Computed values

We ran RPBE//r²SCAN+rVV10 on the reaction Al(Me2amd)2* + F* + H(Me2amd)(g) → Al(Me2amd)3* + HF(g) (Me2amd = N,N'-dimethylacetamidinate) at a top Al atom (originally bonded to 5 F) on alpha-AlF$_3$ (01$\bar{1}$2), 5-fold coordinated site (surface unit cell of 1.92 nm²) (remark: not checked against measurements; a state may be metastable) and found that its energy of reaction for ligand uptake is 2.22 eV. When a P dopant on a Si site in low quartz (silicon dioxide) (ground-state configuration in each charge state) is calculated with HSE06 (remark: not checked against measurements), the ΔV$_{rel}$ (q = +1, E$_F$ = E$_V$) is -13.5 Å³, the charge-state +1 relaxation volume, Fermi level pinned to the conduction band edge is 3.3 Å³, the strain derivative of the defect formation energy, dE_f/dε, for biaxial tension in the (001) plane, q = +1, E$_F$ at the VBM is 54 meV/%, the strain sensitivity of the defect formation energy under [100] uniaxial tensile stress, signed minimum over orientations (q = +1, Fermi level at VBM) is 14 meV/% and the upper limit over orientations of the formation energy vs. tensile strain slope, uniaxial stress along [100], charge +1, Fermi energy at the valence band edge is 32 meV/%. We ran r²SCAN+rVV10 with HSE06 band edges on the W interstitial in CdI2-type hafnium disulphide (at the chemical-potential limit giving the lowest formation energy, Δμ(W) = 0 eV (elemental reference)) (remark: a lower state may be missing; not checked against measurements) and found that its defect formation energy ΔH$_D$,q (q = +3, E$_F$ = E$_V$) is -1.83 eV, its defect formation energy ΔH$_D$,q (q = +2, E$_F$ = E$_V$) is -1.02 eV and its ΔH$_f$ (E$_F$ = E$_{VBM}$ + E$_g$/2) is 0.83 eV. When adsorbed SiOCH(CH$_2$N(CH$_3$)$_2$)(CH$_3$) on the Si-terminated NiSi$_2$(111) surface is calculated with rev-vdW-DF2, the shortest N-Si distance (adsorbate N, surface Si) is 2.15 angstrom, the shortest O-Si distance (adsorbate O, surface Si) is 1.81 angstrom, the shortest Si-Ni distance (adsorbate Si, surface Ni) is 2.46 angstrom, the shortest adsorbate-surface Si-Si bond length is 2.46 angstrom, the longest C-C bond length in the adsorbate is 1.54 angstrom and the d$_{max}$(C-N) within the adsorbate is 1.50 angstrom. We ran rev-vdW-DF2 on the loss of one F atom from adsorbed SiHF$_2$ to the Ir(111) surface, leaving SiHF* and F* (remark: not checked against measurements) and found that its energy change of the surface reaction, each species adsorbed on its own is 1.03 eV. When the gas-phase dissociative electron attachment e⁻ + MoOCl(OMe) → MoO(OMe)⁻ + Cl is calculated with ωB97M-V//ωB97X-D3(BJ) (remark: not checked against measurements), the thermodynamic threshold energy at 0 K is 3.30 eV. We ran scalar-relativistic MP2 on an isolated neutral P–Ar atom pair (zero of energy at infinitely separated atoms, lowest electronic state obtained) (remark: not checked against measurements) and found that its pair interaction energy at an interatomic distance of 1 Å is 82.99 eV, its pair interaction energy at an interatomic distance of 1.1 Å is 54.27 eV, its pair interaction energy at an interatomic distance of 1.2 Å is 35.45 eV, its pair interaction energy at an interatomic distance of 1.3 Å is 23.37 eV, its pair interaction energy at an interatomic distance of 1.4 Å is 15.65 eV and its pair interaction energy at an interatomic distance of 1.5 Å is 10.73 eV. When the reaction Ru(tmm)* → Ru(CH2C(CH)CH2)* + H* on Ru(0001) (tmm: trimethylenemethane) is calculated with RPBE//rev-vdW-DF2, the activation energy from the adsorbed reactant is 0.38 eV. When the reaction SiH2Br2(g) → SiH2Br* + Br* (dissociative adsorption) at two bonded surface atoms (bare Si and bare Si) on otherwise H-covered Si(110) (1.25 nm² cell) is calculated with r²SCAN+rVV10 (remark: not checked against measurements), the reactant E$_{ad}$ (negative for exothermic adsorption) is -0.51 eV and the energy of reaction from isolated reactants to product is -2.57 eV. When an isolated neutral Ne–Pt atom pair (Pt → Ne (at rest), vs. E$_{lab}$, classical scattering on the repulsive part of V(r), lowest state found) is calculated with scalar-relativistic r²SCAN (remark: not checked against measurements), the S$_n$(E = 1067 eV) is 618 eV Å², the S$_n$(E = 3200 eV) is 1140 eV Å², the S$_n$(E = 10667 eV) is 1970 eV Å² and the S$_n$(E = 32002 eV) is 2940 eV Å². When the etch step F2(g) → F (on a further Ge) + F (on a further Si), with the surface's Ge-Si parted (the first reaction of F2 near the Si-Ge back bond of (*Ge)SiF3; once the site has reacted with 2 F2) on 2×1-reconstructed Si$_{0.5}$Ge$_{0.5}$(100) surface, one F per dimer atom (at a site where one Ge atom starts bonded to Si at 2.36, Ge at 2.43, Ge at 2.44, Ge at 2.45 Å, 1.22 nm² cell) is calculated with transition-state theory on HSE06-D3(BJ)//r²SCAN+rVV10 with a ωB97M-V cluster correction (remark: r2SCAN+rVV10 missed its lab check on barriers; another bond may react more easily; one random arrangement of the alloy; the saddle may be that of another motion), the log10 of the rate per vacant site in s⁻¹ for barrier crossing from the gas phase, 1 Torr and 25 °C is 2.5, the log10 of the rate per vacant site in s⁻¹ for barrier crossing from the gas phase, 1 Torr and 250 °C is 2.9 and the log10 of the rate per vacant site in s⁻¹ for barrier crossing from the gas phase, 1 Torr and 600 °C is 3.2. We ran TASK on r²SCAN+rVV10 geometries on tetragonal (P4mm) BaTiO$_3$(001) sandwiched between short-circuited Pt(001) electrodes (9 cation planes thick, ending in TiO2, fcc Pt strained to fit the film, abrupt single-domain model, polarity named as it started) (remark: the same calculation in HSE06 missed its lab check; the film is so thin that its interfaces distort its middle; the film lost most of its polarization as it relaxed; carriers spilled into the film in r2SCAN+rVV10, so barriers and fields reflect a pinned band edge, not the interface) and found that its E$_C$ − E$_F$ at the interface that the polarisation points away from is 0.07 eV, its electron Schottky barrier height with polarization pointing toward the interface is 0.00 eV, its Φ$_p$ (P pointing away from the interface) is 2.50 eV and its E$_F$ − E$_V$ at the interface that the polarisation points towards is 2.57 eV. We ran r²SCAN on Si-rich a-SiN:H (13% H) containing one added Al atom (charge state +1, averaged over cells) (remark: the glass is a bond-switching model) and found that its net magnetic moment (spin) before the hop is 0 μ_B, its nearest-neighbor distance of Al in the initial state of migration is 1.57 angstrom and its initial-state strain energy of the glass matrix for migration is 5.83 eV. When an O vacancy in amorphous In-Ga oxide (In:Ga = 1:1) (180-atom sample no. 1) is calculated with r²SCAN + transition-state theory (remark: a learned potential made the glass; not checked against measurements), the log10 of the defect diffusion coefficient in cm²/s at 100 °C, with the Fermi level at the CBM and trapping at charge 0 is -19.9, the log10 of the defect diffusion coefficient in cm²/s at 200 °C, with the Fermi level at the CBM and trapping at charge 0 is -16.0, the log10 of the defect diffusion coefficient in cm²/s at 300 °C, with the Fermi level at the CBM and trapping at charge 0 is -13.5 and the log10 of the defect diffusion coefficient in cm²/s at 400 °C, with the Fermi level at the CBM and trapping at charge 0 is -11.8. When the reaction MoCl5 → MoCl4* + Cl* at a full inhibitor layer of methanethiol (bound by MeSH → CH3S* + ½ H2; 6.2 per nm²) on pristine (100) surface of TiN (1.78 nm² surface unit cell, gas-phase pressure of 10 Pa) is calculated with transition-state theory on r²SCAN+rVV10 (remark: not checked against measurements; from a constrained structure, not a true saddle; its electronic state is in doubt; other bonds change too; the adsorbed precursor is ionized, so this holds only at about one per cell; the product can fall back, so it assumes a further step that takes 1 s; the rate leaves out the wait in a deeper state, so may be far too fast; the top may be a constrained point on the way into the layer; with estimated vibrations), the log10 of the net rate per site in s⁻¹ at 250 °C, ignoring competing reactions is 4.1, the log10 of the net rate per site in s⁻¹ at 400 °C, ignoring competing reactions is 4.0 and the log10 of the net rate per site in s⁻¹ at 550 °C, ignoring competing reactions is 1.3. When a vacancy of Ga next to a vacancy of O in InGaZnO4 (P2/m) (with its cations ordered, on the O site with 2 Ga + 2 Zn neighbours at a mean 1.99 Å, net spin 2 μB at charge +1 and 1 μB at charge 0) is calculated with DD-r²SCAN (remark: one charge is never the lowest (negative U)), the (+/0) charge transition level above the VBM is 1.53 eV and the (+/0) charge transition level below the CBM is 2.56 eV. We ran transition-state theory on HSE06-D3(BJ)//r²SCAN+rVV10 on the reaction Mo(CO)6 → Mo(CO)5* + CO at a full inhibitor layer of isopropanol (bound by iPrOH + OH* → C3H7O* + H2O; 3.6 per nm²) on a-Al$_2$O$_3$ (7.2 OH/nm²) (1.11 nm² surface unit cell, gas-phase pressure of 10 Pa) (remark: not checked against measurements; a surface atom is drawn up, over an unknown barrier; from a constrained structure, not a true saddle; one patch of a glass that a learned potential made; the final products' energy is unknown; the slab has a lower form; with estimated vibrations) and found that its log10 of the net rate per site in s⁻¹ at 150 °C, ignoring competing reactions is -51.8, its log10 of the net rate per site in s⁻¹ at 250 °C, ignoring competing reactions is -42.0 and its log10 of the net rate per site in s⁻¹ at 350 °C, ignoring competing reactions is -35.3. We ran r²SCAN on an O atom (bonded to 1 Ga and 3 Zn; to 1 In and 3 Zn without the defect; 1.70 Å from the defect) at an O vacancy (charge 0; the missing O was bonded to 1 In, 1 Ga and 2 Zn; nearest metals Zn at 1.7 Å, In at 1.7 Å, Ga at 2.0 Å, Zn at 2.4 Å and Zn at 3.5 Å) in amorphous oxide with a metal composition of In:Ga:Zn = 2:1:3 (remark: not checked against measurements; a learned potential made the glass; it may ionize in a larger cell; includes a lasting rearrangement of the glass; with the core hole its sign may differ) and found that its initial-state ΔBE(O 1s) vs. the O mean in the defect-free film is 0.44 eV and its initial-state oxygen 1s core-electron binding energy minus that of the same atom without the defect is 0.45 eV. We ran binary-encounter-Bethe (BEB) theory on Hartree-Fock orbitals with an ωB97M-V threshold on gaseous BMe2(OtBu) (name: (tert-butoxy)dimethylborane) (remark: not checked against measurements) and found that its total electron-impact ionization cross section at 10 eV is 0.0129 Å², its total electron-impact ionization cross section at 12 eV is 0.242 Å², its total electron-impact ionization cross section at 15 eV is 1.34 Å², its total electron-impact ionization cross section at 20 eV is 5.51 Å², its total electron-impact ionization cross section at 30 eV is 12.0 Å² and its total electron-impact ionization cross section at 50 eV is 17.7 Å². We ran ωB97M(2)//PBE0-D3(BJ) on the gas-phase reaction Ge(OtBu)4 + H2O → Ge(OH)(OtBu)3 + tBuOH (remark: not checked against measurements; the barrier from the reactants' complex may be much higher) and found that its enthalpy of activation, ΔH‡, at T = 298 K for a single step, with separated reactants as the zero of enthalpy is 86.7 kJ/mol. When an O atom (bonded to 1 In and 2 Ga; 2.27 Å from the defect) at interstitial H (charge -1; as H on metal; nearest metals Ga at 1.7 Å, In at 1.7 Å, Ga at 2.6 Å, In at 2.9 Å and In at 3.4 Å) in amorphous In-Ga-O with In:Ga = 3:1 is calculated with HSE06 on r²SCAN geometries (remark: such values missed their lab check; a learned potential made the glass; usually not the lowest form at this charge; includes a lasting rearrangement of the glass), the ¹⁷O C_Q is 4.56 MHz. We ran r²SCAN+rVV10 on a free-standing (110) film of 12 cation layers cut from anatase (I41/amd) TiO2 (with 1 H2O taken up on each face per 25 Å² cell) (remark: the same calculation in HSE06 missed its lab check; sensitive to the arrangement of H; the k-mesh can miss a band edge) and found that its IP (bulk VBM, average of both sides) is 7.86 eV. We ran HSE06 on r²SCAN geometries on an O atom (bonded to 2 In and 2 Zn; to 2 In and 1 Zn without the defect; 3.77 Å from the defect) at interstitial H (charge +1; as a hydroxyl; nearest metals Zn at 2.7 Å, In at 2.7 Å, In at 2.9 Å, Zn at 3.0 Å and In at 3.2 Å) in amorphous In-Zn-O with In:Zn = 2:1 (remark: such values missed their lab check; a learned potential made the glass) and found that its ¹⁷O C_Q is -1.99 MHz. We ran scalar-relativistic Hartree-Fock on an isolated neutral Cd–Ir atom pair (zero of energy at infinitely separated atoms, lowest electronic state obtained) (remark: not checked against measurements; lacks spin-orbit coupling, which matters here) and found that its pair interaction energy at an interatomic distance of 1.1 Å is 184.9 eV, its pair interaction energy at an interatomic distance of 1.2 Å is 121.3 eV, its pair interaction energy at an interatomic distance of 1.3 Å is 80.68 eV, its pair interaction energy at an interatomic distance of 1.4 Å is 54.05 eV, its pair interaction energy at an interatomic distance of 1.5 Å is 36.54 eV and its pair interaction energy at an interatomic distance of 1.6 Å is 25.04 eV.